DFT results

Q: What does PBEsol+D3 give for thulium oxide iodide (P4/nmm)?
A: The minimum eigenvalue of the static dielectric tensor is 7.09.